{"compound": "(100) 180° DW in polar Pca21-phase ZrO₂", "system": "tetragonal motif preserved, 0.5 u.c. polar-layer shift, strains εaa = 0% and εbb = -3% transverse to the polarization", "method": "r2SCAN meta-GGA", "remark": "not checked against measurements; the functionals may have ended in unlike forms of the wall", "EDW [mJ/m²]": 439.8}
{"compound": "amorphous In-Ga-O with In:Ga = 2:1", "system": "O atom (bonded to 2 In and 1 Ga; 3.69 Å from the defect) at interstitial H (charge -1; as a hydroxyl; nearest metals Ga at 2.5 Å, In at 2.7 Å, In at 2.8 Å, In at 3.0 Å and In at 3.1 Å)", "method": "HSE06 on r²SCAN geometries", "remark": "such values missed their lab check; a learned potential made the glass; it may ionize in a larger cell; metals trap two of the electrons, and in HSE06 such forms are almost never as stable as charge +1; includes a lasting rearrangement of the glass", "¹⁷O quadrupolar coupling constant C_Q [MHz]": 4.44}
{"compound": "bare Ru(0001)", "system": "ordered monolayer of the phosphonic acid C6H2F5O3P (R-PO(OH)2 → RPO3H* + ½ H2, R = pentafluorophenyl), 3.17 molecules per nm², 2 per cell", "method": "optB88-vdW on rev-vdW-DF2 geometries", "remark": "this kind of calculation missed its lab check; such changes were mostly too negative; noisy by about 0.05 eV", "work function difference (coated minus uncoated) [eV]": -0.74}
{"compound": "[Sn(C₂H₈NO)(OH)(H₂O)₃]²⁺ = [Sn(C₂H₇NO)(OH)(H₂O)]⁺ + 2 H₂O + H⁺ (aqueous)", "system": "ligand, in any protonation state: ethanolamine", "method": "PBE0-D3(BJ)/SMD//B3LYP-D4 with no outer waters and a literature proton hydration energy", "remark": "the same calculation in ωB97M-V/SMD missed its lab check; the method's mean absolute error on like measurements is 4.1 log units", "pKa value at 25 °C": 0.6}
{"compound": "substitutional Cl on the O site in amorphous In-Zn-O (In:Zn = 2:1)", "system": "charge +1, as a chloride ion, with Cl bonded to Zn at 2.40 Å, In at 2.61 Å", "method": "r2SCAN meta-GGA", "remark": "a learned potential made the glass", "wavenumber of the highest harmonic normal mode of the defect in a frozen host [cm^-1]": 252, "Bader partial charge on that chlorine [e]": -0.69}
{"compound": "tetragonal Ta₄N₅", "space_group": "I4/m", "system": "solute Ir atoms, element-rich limits at μi = μi(pure element) or where a vacancy formation energy reaches zero, other compounds neglected", "method": "RPBE on r²SCAN geometries", "remark": "not checked against measurements", "equilibrium interstitial diffusion activation energy Q in the Ta-rich limit, measured from its lowest-energy site [eV]": 6.60, "equilibrium interstitial diffusion activation energy Q in the N-rich limit, measured from its lowest-energy site [eV]": 5.18}
{"compound": "diffusion of Ru along the coincidence interface between Cu(111) and Ti-terminated TiN(111)", "system": "4:3 heterointerface supercell, azimuthal angle 30°, misfit strain of -2.4% and -2.4% accommodated in TiN", "method": "r2SCAN meta-GGA", "remark": "this method missed its lab check; an idealized interface; may depend on the cell's width", "ΔE_int for Ru (interstitial or interstitialcy, relative to the most stable Ru state there) [eV]": 3.26}
{"compound": "short-circuited RuO₂(100)/Pca2_1-Hf₀.₅Zr₀.₅O₂(001)/RuO₂(100) heterostructure with each electrode terminated by its O plane", "system": "8 cation planes thick, ordered alloy, rutile RuO2 strained to fit the film, abrupt single-domain model, polarization counted from cubic fluorite, with 1/2 O added and 1/2 H added for each outermost cation at its top interface, polarized away from the top interface", "method": "r²SCAN+rVV10", "remark": "the same calculation in HSE06 missed its lab check; sensitive to spin; the film became distorted at an interface", "conduction-band offset from the electrode Fermi level (P away from the interface) [eV]": 3.86, "conduction-band offset from the electrode Fermi level (P toward the interface) [eV]": 2.19, "EF − EV at the interface that the polarisation points away from [eV]": 0.75, "Schottky barrier for holes ΦBp (P toward the contact) [eV]": 2.42}
{"compound": "V_O with added N near the a-HfO₂/a-In₂O₃ interface", "system": "a-In₂O₃ side of interface 1, d = 1.3 Å", "method": "r2SCAN meta-GGA", "remark": "one site in one model; a nearby site is lower; a lower state of another sort isn't counted; a lower structure may be missing; the passivant doesn't stay bonded at the defect; includes a wider rearrangement of the stack; an unsure charge correction; not checked against measurements", "N binding energy with EF at the valence band edge of a-In₂O₃ (free-atom reference, positive = bound) [eV]": 6.30, "N binding energy with EF at midgap of a-In₂O₃ (free-atom reference, positive = bound) [eV]": 4.61}
{"compound": "N solute at the Mo(110)∥BLG coincidence-lattice interface", "system": "area per solute 1.12 nm², commensurate at 16:22 surface cells, twist angle of 6.2°, in-plane strains of -0.1% and -2.6% in the graphene", "method": "r²SCAN+rVV10", "remark": "not checked against measurements; an idealized interface, with no sites tried inside the graphene; may not be fully relaxed", "free-surface segregation energy from an interstitial site in bulk Mo (negative if bound) (solute on the graphene fracture surface) [eV]": 3.57}
{"compound": "cubic Mo₃Al", "space_group": "Pm3̄n", "system": "freestanding [110]-oriented nanowire, 0.64 nm in diameter,, 15 atoms per unit cell, composition Al₄Mo₁₁", "method": "r2SCAN meta-GGA", "remark": "this method missed its lab check on elements' work functions", "workfunction ϕ [eV]": 3.67}
{"compound": "single Al impurity atom in low-density glassy SiO₂", "system": "total charge 0, sample mean over the set of cells", "method": "r²SCAN+rVV10 on r²SCAN geometries", "remark": "not checked against measurements; the glass is a bond-switching model; a saddle is unconfirmed", "migration barrier over 10 Å from the lowest-energy site [eV]": 1.95}
{"compound": "aqueous acid–base equilibrium [Sr(SO₄)(H₂O)₇] ⇌ [Sr(SO₄)(OH)(H₂O)₅]⁻ + H⁺ + H₂O", "system": "ligand, in any protonation state: sulfate", "method": "ωB97M-V/SMD//B3LYP-D4 with no outer waters and a literature proton hydration energy", "remark": "this method missed its lab check; the method's mean absolute error on like measurements is 4.1 log units", "pKa value at 25 °C": 17.0, "ΔrG° at 25 °C [kJ/mol]": 97.1}
{"compound": "clean Si-Co-Si trilayer-terminated CoSi₂(111)", "system": "N atom (bonded to H and 2 C, and to Si of the surface) of intact adsorbed HNEtMe, coverage = 0.91/nm2", "method": "RPBE ΔSCF on r²SCAN+rVV10 geometries", "remark": "its lab check passed, but had no case like this", "N 1s binding energy (referenced to the Fermi level, calibrated to one measured line) [eV]": 400.64}
{"compound": "O-dosed single-layer MoS₂, 11.5 O per nm²", "system": "recoil ejection of SO2 from the surface, outward normal recoil of the entire SO₂ group, E = 2.747 eV (2 S-O bonds to the substrate, S depth 3.55 Å from the topmost atom), 1.40 nm² lateral cell, 0 K, 1 trajectory, ejected fragment = kicked atoms + ligands carried along − any that split off", "method": "r²SCAN molecular dynamics", "remark": "may be off, as the trajectory didn't conserve energy well", "restoring (binding) force on the ejecting fragment at 377.03 fs [eV/Å]": 0.49}
{"compound": "TaN", "space_group": "P-62m", "system": "He trapped at a vacancy of N", "method": "PBEsol on rescaled r²SCAN geometries", "remark": "not checked against measurements", "log10 of the vacancy concentration per host atom required to trap 50% of the He at 100 °C": -15.9, "log10 of the vacancy concentration per host atom required to trap 50% of the He at 400 °C": -9.0, "log10 of the vacancy concentration per host atom required to trap 50% of the He at 800 °C": -5.7}
{"compound": "tungstenite (tungsten disulfide)", "space_group": "P6₃/mmc", "system": "vacancy–N defect pair (VS–NS), 2H, exp. lattice, Q = -1, C1 point symmetry", "method": "HSE06 hybrid DFT", "average distance between the defect N atom and 3 neighboring W atoms [Å]": 2.009}
{"compound": "amorphous In-Zn-O with In:Zn = 1:3", "system": "O atom (bonded to 1 In and 3 Zn; 3.39 Å from the defect) at an O vacancy holding one H (charge -1; as H on metal; the missing O was bonded to 1 In and 3 Zn; nearest metals Zn at 1.9 Å, Zn at 2.0 Å, Zn at 2.1 Å, In at 2.2 Å and Zn at 3.1 Å)", "method": "HSE06 on r²SCAN geometries", "remark": "such values missed their lab check; a learned potential made the glass; it may ionize in a larger cell; metals trap two of the electrons, and in HSE06 such forms are almost never as stable as charge +1; the sign means little, as η is near 1", "¹⁷O quadrupolar coupling constant C_Q [MHz]": -2.11}
{"compound": "amorphous In-Zn-O with In:Zn = 1:1", "system": "In atom (bonded to 5 O; 3.20 Å from the defect) at an O vacancy with one H 2.2 Å away (charge -1; as H on metal; the missing O was bonded to 2 In and 1 Zn; the metals nearest to the vacant site are In at 1.6 Å, In at 1.8 Å, Zn at 2.3 Å, In at 3.2 Å and In at 3.3 Å)", "method": "r2SCAN meta-GGA", "remark": "such values missed their lab check, which had only other elements; a learned potential made the glass; the structure isn't a minimum in HSE06; it may ionize in a larger cell; metals trap two of the electrons, and in HSE06 such forms are almost never as stable as charge +1", "C_Q(¹¹⁵In) [MHz]": 296, "EFG asymmetry parameter η": 0.74}
{"compound": "bixbyite-phase In₂O₃(111) after hydroxylation, with 3.4 OH/nm² in bridging positions", "system": "C atom (in C6H18N3Sn; bonded to 3 H and N; one of 6 alike) of the adsorbed product of the step O-H* + Sn(NMe2)4 → O-Sn(NMe2)3* + HNMe2, coverage = 0.56/nm2", "method": "r²SCAN on r²SCAN+rVV10 geometries", "remark": "the product may have lower forms", "net Bader charge of the carbon atom in the ground state [e]": 0.28, "Q_Bader of C (final state, incl. core-hole charge) [e]": -0.80, "Bader electrons gained by the adsorbate upon core-hole creation (overestimates the charge transfer)": 0.18, "range of initial-state C 1s core-level shifts among like atoms (max − min) [eV]": 0.28}
{"compound": "intermediate of the gas-phase oxidative addition Rh(EtCp) + GeH4 → RhH(EtCp)(GeH3)", "system": "S = 1, with both the original and the newly formed bonds", "method": "ωB97X-D3(BJ)", "distance between the Ge and H atoms whose bond is broken in the reaction [Å]": 1.87, "bond order (Mayer) of the Ge–H bond broken on going from reactants to products": 0.37, "r(Rh–Ge) for the bond made in the reaction [Å]": 2.43, "Mayer bond order of the Rh–Ge bond formed in the reaction": 0.74, "r(Rh–H) for the bond made in the reaction [Å]": 1.62, "Mayer bond order of the Rh–H bond formed in the reaction": 0.61}
{"compound": "atomic H adsorbed on Al-terminated Al3Ta(110) precovered with 21.5 H per nm²", "system": "1.4 nm² cell", "method": "rev-vdW-DF2", "remark": "the layer rearranges into a higher form than its reference, and a lower one may exist; the layer is metastable", "closest H(ads)–Al(surf) contact [Å]": 1.77}
{"compound": "amorphous-phase Ga₂O₃", "system": "Ga atom (bonded to 4 O at 1.82 to 1.90 Å), undefected host, quenched structure no. 7", "method": "r2SCAN meta-GGA", "remark": "such values missed their lab check; a learned potential made the glass", "NQCC C_Q for Ga-71 [MHz]": 20.1, "EFG asymmetry parameter η": 0.72}
{"compound": "amorphous In-Zn-O with In:Zn = 5:1", "system": "O atom (neighbours In at 2.10 Å (which has 5 O), In at 2.12 Å (5 O), In at 2.30 Å (6 O), In at 2.31 Å (5 O); 2.43 Å from the defect) at an O vacancy (charge 0; the missing O was bonded to 4 In; nearest metals In at 1.9 Å, In at 2.3 Å, In at 2.5 Å, In at 2.7 Å and Zn at 3.1 Å), convolved with a 1 eV broadening function, energies calibrated on the observed peak of ZnO", "method": "LAK with a full core hole on r²SCAN geometries", "remark": "not checked against measurements; a learned potential made the glass; it may ionize in a larger cell", "O K-edge absorption cross section at the 1st of 3 peaks [Mb]": 0.99, "absolute height of the 2nd of 3 peaks in the oxygen K-edge absorption spectrum [Mb]": 0.80, "photoabsorption cross-section σ at the 3rd of 3 O K-edge peaks [Mb]": 0.60}